amorphous Ga2O3, O atom (bonded to 3 Ga; 2.70 Å from the defect) at an O vacancy holding one H (charge -1; as H on metal; the missing O was bonded to 3 Ga; nearest metals Ga at 1.3 Å, Ga at 1.6 Å, Ga at 2.6 Å, Ga at 3.5 Å and Ga at 3.5 Å)
functional: r²SCAN
remark: not checked against measurements; a learned potential made the glass; metals trap two of the electrons, and in HSE06 such forms are almost never as stable as charge +1; without the cell's charged background, about 0.2 eV higher per unit of positive charge; with the core hole its sign may differ
initial-state O 1s binding-energy shift (relative to its element's mean in the defect-free film): 0.10 eV
initial-state O 1s binding-energy shift (relative to the same atom without the defect): -0.02 eV

reaction HfBr(g) → Hf(g) + Br(g)
functional: ωB97M-V//ωB97X-D3(BJ)
remark: not checked against measurements; includes a large, rough spin-orbit shift; an atom's spin-orbit lowering may be too small
bond dissociation energy at 0 K: 4.26 eV

alpha-quartz silicon dioxide, Pt(i), charge -1, spin 1/2, about C1 symmetry, nucleus: Pt with 1 Si at 2.20 Å and 2 O at 2.34 to 2.35 Å, part of the defect and with the most spin
functional: HSE
remark: transition-metal guests' couplings missed their lab check; this charge is never the stable one; the orbital term is left out, and may be large
axial ¹⁹⁵Pt hyperfine coupling b (A∥ = a + 2b): 94.9 MHz

Pca21-phase Hf0.5Zr0.5O2 doped with 3.12% Al and 3.12% Y (cation-site basis) and containing 1.56% compensating O vacancies (O-site basis), zero external stress, single Hf15Zr15AlYO63 SQS cell, concerted ferroelectric switching via tetragonal geometry
functional: r²SCAN
remark: not checked against measurements
switching barrier: 39.4 meV per formula unit
energy of the reversed state relative to the start, with the dopants left in place: 13.8 meV per formula unit
spontaneous polarization (half the charge switched along c): 45.1 μC/cm²

surface reaction CCHCHCHC_ads → CCHCHCC_ads + H_ads on single-crystal Cu(111)
functional: RPBE//rev-vdW-DF2
remark: not checked against measurements
reaction energy (each species adsorbed separately): 0.75 eV

the reaction [RuCl2(CO)3]2(g) + 5 SiH4(g) → Ru2Si3(s) + 2 SiCl2(g) + 6 CO(g) + 10 H2(g)
functional: optB88-vdW//rev-vdW-DF2
remark: this method missed its lab check, putting depositions too far uphill
electronic reaction energy: 2.92 eV
reaction free energy with each gas at 1 bar (200 °C): -5.34 eV
reaction free energy with each gas at 1 bar (300 °C): -6.89 eV
reaction free energy with each gas at 1 bar (400 °C): -8.44 eV

AlH(EtCp) adsorbed on Al/Ir-terminated IrAl(110)
functional: r²SCAN+rVV10//rev-vdW-DF2
remark: the same calculation in rev-vdW-DF2 missed its lab check
formation energy (against Al(s), CH4(g) and H2(g)): 4.66 eV

bare tungsten(110), HfCl4 adsorbed on a full inhibitor layer of benzenethiol (bound by PhSH → C6H5* + S* + ½ H2; 2.0 per nm²), less one molecule per cell,, simulation cell cross-section 1.48 nm²
functional: r²SCAN+rVV10
remark: not checked against measurements
molecular adsorption energy (negative if bound): -2.65 eV

SiO(ads) on Ru(0001)
functional: detailed balance with unit sticking on RPBE//rev-vdW-DF2
remark: the same calculation in rev-vdW-DF2 missed its lab check on binding energies
log10 of the desorption rate constant in s⁻¹ (200 °C): -5.8
log10 of the desorption rate constant in s⁻¹ (300 °C): -1.9
log10 of the desorption rate constant in s⁻¹ (400 °C): 0.7

a-In–Ga–Zn–O with cation ratio In:Ga:Zn = 2:2:1, O atom (bonded to 1 In and 2 Ga at 1.87 to 2.22 Å), defect-free, melt-quenched sample 8
functional: r²SCAN with semicore states
remark: such values missed their lab check; a learned potential made the glass
quadrupole coupling C_Q of ¹⁷O: 6.64 MHz

polar orthorhombic (Pca21) ZrO2 with Al on 6.25% of the cation sites and compensating vacancies on 1.56% of the O sites, (001) film at -2% biaxial strain, one quasi-random Zr30Al2O63 cell, single domain, axis 1 the long one and 3 along the polarization as counted from fluorite
functional: LDA
remark: not checked against measurements; functionals disagree widely
piezoelectric constant d33,f of a clamped film (along its normal): -1.80 pm/V

isolated Au adatom on the clean (010) surface of NiSi (space group Pnma, shortest axis b)
functional: transition-state theory on RPBE with r²SCAN+rVV10's prefactor
remark: the same calculation in r2SCAN+rVV10 missed its lab check on barriers; the thin slab distorts; the surface is metastable, as it has a lower form
rate per path of hopping in the second easiest direction (25 °C): 5.2e-06 s⁻¹
rate per path of hopping in the second easiest direction (100 °C): 0.018 s⁻¹
rate per path of hopping in the second easiest direction (250 °C): 190 s⁻¹
rate per path of hopping in the second easiest direction (400 °C): 32000 s⁻¹

interstitial O in amorphous In2O3, at a site where it rests at charge 0 as a peroxide ion, with O bonded to In at 2.24 Å, In at 2.37 Å, In at 2.47 Å, and O bonded to In at 2.28 Å, In at 2.29 Å, In at 2.31 Å, Fermi level at the conduction band minimum, against ½O2
functional: HISS
remark: a learned potential made the glass; not checked against measurements, and a related check on crystals missed; a single hole may be bound too weakly; one site in one model
formation energy (charge -1): 0.04 eV

B2 CdLu, structure optimized with r2SCAN
functional: PBEsol + Boltzmann transport with a constant relaxation time
remark: the same calculation in r2SCAN missed its lab check on Hall coefficients for a constant mean free path; the mean Hall coefficient's sign depends on the scattering that is assumed
ordinary weak-field Hall coefficient at 295 K (negative if electron-like): 0.684 ×10⁻¹⁰ m³/C

clean (001) surface of silicon with 2×1 periodicity, reaction SiH3CH3(g) → SiH2CH3* + H* (dissociative adsorption; SiH2CH3 goes to the Ge atom and H to the Si atom) at the two atoms of one dimer (bare Si and bare Ge), periodic surface cell, 2.36 nm²
functional: rev-vdW-DF2//r²SCAN+rVV10
remark: not checked against measurements
adsorption energy before reaction (negative if bound): -0.59 eV
reaction energy (from the separated reactants to the product): -1.76 eV

one La interstitial in FSG (SiOF) with 7% F, charge state +1, E_F at midgap, averaged over the lowest-energy site of each cell
functional: DD-PBE0 on r²SCAN geometries
remark: not checked against measurements; the glass is a bond-switching model
solution energy (against a free La atom): -5.61 eV

amorphous HfO2 with 6.7 OH per 100 Å² of surface, reaction O-H* + Hf(MeCp)2Me2 → O-Hf(MeCp)2Me* + CH4 (Hf(MeCp)2Me2 = dimethylbis(methylcyclopentadienyl)hafnium) at a full inhibitor layer of butanethiol (bound by BuSH + OH* → C4H9S* + H2O; 3.3 per nm²), less one molecule per cell,, 1.19 nm² supercell, gas pressure 10 Pa
functional: transition-state theory on optB88-vdW//r²SCAN+rVV10
remark: not checked against measurements; one patch of a glass that a learned potential made; with estimated vibrations
log10 of the net rate per site in s⁻¹, ignoring competing reactions (150 °C): 4.1
log10 of the net rate per site in s⁻¹, ignoring competing reactions (250 °C): 3.5
log10 of the net rate per site in s⁻¹, ignoring competing reactions (350 °C): 2.6

the reaction NH2* + O* → NH* + OH* on Co/Si-terminated CoSi(100)
functional: RPBE//rev-vdW-DF2
activation barrier from the separately adsorbed reactants: 1.13 eV

zinc-blende indium(III) phosphide, As(P)-V(P) pair, at the energy minimum of the migration path
functional: GGA-PBEsol
remark: a rival form or path lies close; the same calculation in r2SCAN missed its lab check
lowest principal value of the elastic dipole (positive if it expands the crystal) (charge +1, Fermi level at the valence band top): -6.2 eV
middle principal value of the elastic dipole (positive if it expands the crystal) (charge +1, Fermi level at the valence band top): -1.0 eV
highest principal value of the elastic dipole (positive if it expands the crystal) (charge +1, Fermi level at the valence band top): 0.4 eV

Mo substituting for Nb in amorphous Ni60Nb40, averaged over sites
functional: RPBE on r²SCAN geometries
remark: not checked against measurements; a learned potential made the glass; some hops differ from the host atom's; only 2 sites gave a value; sites were chosen for an easy hop of the host's atom
binding energy to a neighbouring Nb vacancy (positive if they attract): -0.15 eV

V_OH defect (one H inside an O vacancy) in a-In-Ga-Zn-O with In:Ga:Zn = 2:1:2, H attached to Zn (1.70 Å) and a second Zn (1.75 Å), 2.68 Å from the closest O, charge state q = +1
functional: r²SCAN
remark: a learned potential made the glass; this method's wavenumbers just missed their lab check
highest harmonic wavenumber of H: 1283 cm-1
Bader charge of H: -0.42 e

a-In–Ga–Zn–O with cation ratio In:Ga:Zn = 4:2:3, Ga atom (bonded to 5 O; 3.66 Å from the defect) at an O vacancy (charge +2; the missing O was bonded to 3 In; nearest metals In at 2.3 Å, In at 2.4 Å, In at 2.7 Å, Ga at 3.0 Å and Zn at 3.1 Å)
functional: r²SCAN
remark: such values missed their lab check; a learned potential made the glass; includes a lasting rearrangement of the glass
quadrupole coupling C_Q of ⁷¹Ga: 7.3 MHz
field-gradient asymmetry η: 0.73

dissociative ionization of gas-phase Si(SiH3)F3 by electron impact to give Si(SiH3)F2⁺ + F + 2e⁻
functional: CCSD(T)//ωB97X-D3(BJ)
remark: not checked against measurements
thermochemical threshold energy at 0 K: 14.34 eV

antiparallel bilayer of MoSe2 in AbA CbC stacking, stacking order: bottom → top, anions: uppercase
functional: HSE06 on r²SCAN+rVV10 geometries
remark: not checked against measurements
valence band maximum relative to the vacuum above (at Γ): -5.631 eV
share of the valence band maximum on layer 1 from the bottom: 50 %
share of the valence band maximum on layer 2 from the bottom: 50 %
conduction band minimum relative to the vacuum above (at K): -3.816 eV
share of the conduction band minimum on layer 1 from the bottom: 50 %
share of the conduction band minimum on layer 2 from the bottom: 50 %